rev-vdW-DF2 predicts that VReSe₄ (P6̄m2) (at p = 3 GPa) has a magnetic moment of 0.00 μB per atom.
DFT-LDA gives Cd₃HgTe₄ (P4̄3m) a lattice constant a of 6.431 Å, a density of 6.544 g/cm³, a mean distance to the nearest neighbour of 2.783 Å, a shortest distance from Te to its first shell of neighbours of 2.781 Å and a longest distance from Te to its first shell of neighbours of 2.796 Å.